{"compound": "InGaZnO₄ (amorphous, quench rate = 270 K/ps)", "system": "O atom (neighbours Zn at 1.90 Å (which has 4 O), Zn at 1.95 Å (4 O), In at 2.09 Å (5 O), Zn at 2.09 Å (5 O); 3.29 Å from the defect) at an O vacancy (charge 0; the missing O was bonded to 1 In, 1 Ga and 1 Zn; nearest metals Ga at 1.6 Å, In at 2.4 Å, Zn at 2.5 Å, Zn at 2.8 Å and In at 3.0 Å)", "method": "r2SCAN ΔSCF", "remark": "not checked against measurements; a learned potential made the glass; it may ionize in a larger cell", "ΔEB(O 1s) with respect to the pristine-film O average [eV]": -0.43}